First-principles data

rutile SnO2 (P42/mnm), +3% biaxial strain in the (001) plane | PW91 | lowest optical phonon at the zone centre (negative if imaginary): 93.14 cm⁻¹